At the DFT-r2SCAN level, the (110) face of Ca2LaNi (space group P4mm) (10.0 Å film) shows a density of states within about 0.2 eV of the Fermi energy of 0.964 states/eV per atom. At the DFT-PBEsol level, a neutral Pt vacancy (VPt) (site 3 of 3) in Pt5Ag3 (space group Cmmm) (32-atom cell, Pt-rich) shows a ΔE_f of 1.16 eV. According to BEEF-vdW, ZrIr2Co (space group C2/m) has a density of states within about 0.4 eV of the Fermi energy of 1.060 states/eV per atom. At the WC level, RbLiPdF6 (space group P312) shows a min. optical phonon freq. at Γ (imag. as negative) of 59.15 1/cm. At the DFT-PBEsol level, ordered Ba0.5Ca0.5IrO4 (space group C2) shows a density of states within about 0.4 eV of the Fermi energy of 0.597 states/eV per atom, a spin polarization around the Fermi energy of 39.14 % and a maximum local spin moment of 0.480 μB. According to DFT (LDA), MgAlInSnO6 (space group R3) has an E_form of -2.51 eV/atom. According to DFT-PBEsol, Pt7Sb (space group Fm-3m) has a density of states within about 0.4 eV of the Fermi energy of 0.989 states/eV per atom. According to DFT-HSE06, substitutional Cs on the Rb site (CsRb) in Rb2PtH6 (space group Fm-3m) (1 in 16) has a ΔE_sub of 0.06 eV.